formula & system & method & remark & total-energy change from separated reactants to separated products [eV] \\
\hline
Si DB backed by three Si atoms near the Si(001)/HfO2 interface & 0.6 Å into the Si from interface 1, the upper (001) face of Si against HfO2, total charge 0, reaction: Si• + HF → Si-F + H & DFT-HSE06 & one path at one site in one model; an end point may not be fully relaxed; not checked against measurements & 0.62 \\
threefold-coordinated Ge with two Si and one Ge neighbours and an unpaired dangling bond, near SiO2 on relaxed Si0.75Ge0.25(001) & 0.9 Å into the Si0.75Ge0.25 from interface 1, total charge 0, reaction: Ge• + H2 → Ge-H + H & DFT-r2SCAN & one path at one site in one model; an end point may not be fully relaxed; the same calculation in HSE06 missed its lab check & 1.36 \\
unsaturated Si bond on an Si atom bonded to one Ge, one O and one Si near the interface of HfO2/SiO2 on Si0.5Ge0.5(001) with the in-plane lattice constant of Si & 0.7 Å into the Si0.5Ge0.5 from interface 1, the upper (001) face of Si0.5Ge0.5 against SiO2, total charge 0, reaction: Si• + H2 → Si-H + H & HISS & one path at one site in one model; the same calculation in HSE06 missed its lab check & 0.92 \\
a Si dangling bond (backed by two C and one O) near the interface of SiO2 on 3C-SiC(001) & 0.8 Å into the 3C-SiC from interface 1, total charge 0, reaction: Si• + H2 → Si-H + H & RPBE & one path at one site in one model; the same calculation in HSE06 missed its lab check & 1.46 \\